{"compound": "hydroxylated α-cristobalite SiO2(101) (single silanols, 4.9 OH/nm²)", "system": "reaction O-SiHCl2* + OH → O-SiCl2* + H2O (hydrogen abstraction by a radical; following O-H* + SiHCl3 → O-SiHCl2* + HCl; the grafted Si is bonded to one O of the surface), 1.63 nm² cell", "method": "HSE06-D3(BJ)//r2SCAN+rVV10", "remark": "the saddle covers only a later part of the step", "theoretical HOMO–LUMO gap of the thin slab at the TS (including surface states) [eV]": 2.91}
{"compound": "Ge(110), with one H on each top Ge atom", "system": "etch step (*Ge)(*GeH)2GeH + F2(g) → (*Ge)(*GeH)2GeF + HF(g) (F2 replacing H), 1.36 nm² cell", "method": "r2SCAN+rVV10", "remark": "its k-points omit Γ, so the gap may be too wide", "theoretical gap between the highest occupied and lowest unoccupied levels of the thin slab before reaction, including surface states [eV]": 2.13, "theoretical electronic band gap of the thin slab model at the end of the step, including surface states, with any evolved gas removed [eV]": 2.13}
{"compound": "H-terminated Si(100)-(2×1) (one H per dimer atom)", "system": "etch step Br2(g) → Br (on a further Si) + Br (on a further Si), with the surface's Si-Si parted, and Si-H formed (the first reaction of Br2 near the Si-Si back bond of (*Si)SiBr3; once the site has reacted with 2 HBr), 1.18 nm² cell", "method": "HSE06-D3(BJ)//r2SCAN+rVV10", "remark": "its k-points omit Γ, so the gap may be too wide", "theoretical gap between the highest occupied and lowest unoccupied levels of the thin slab before reaction, including surface states [eV]": 2.24, "slab HOMO energy vs. vacuum before the reaction step [eV]": -5.80, "vacuum-aligned LUMO level of the starting slab [eV]": -3.57, "theoretical bandgap of the thin slab with surface states in the adsorbed-product configuration [eV]": 1.69}